According to DFT-r2SCAN, an In atom (bonded to 5 O; 3.71 Å from the defect) at an O vacancy (charge +2; the missing O was bonded to 4 In; nearest metals In at 2.2 Å, In at 2.2 Å, In at 2.7 Å, In at 3.4 Å and In at 3.7 Å) in non-crystalline In–Ga–Zn oxide with [In]:[Ga]:[Zn] = 4:1:1 (remark: such values missed their lab check, which had only other elements; a learned potential made the glass; includes a lasting rearrangement of the glass; the sign means little, as η is near 1) has a nuclear quadrupole interaction constant C_Q(¹¹⁵In) of -223 MHz and a η (EFG) of 0.95.
According to PBEsol (partly with r2SCAN force constants) + T-matrix and Boltzmann transport, magnesium on the carbon site (Mg_C) in 4H-SiC (4H polytype, quasi-cubic (k) C site, charge +4, Mg relaxed off the site, like an interstitial beside a vacancy, no free-carrier scattering, averaged over directions) (remark: the same calculation in r2SCAN missed its lab check on dopants that give free carriers; the defect's scattering is probably a little low; rough, as it's largely extrapolated to long waves; from a small supercell, whose images affect the defect strongly; rough, as an atom is too loosely held to be harmonic) has a phonon heat conductivity for 1 × 10²¹ defects per cubic centimeter at 300 K of 42.5 W/mK.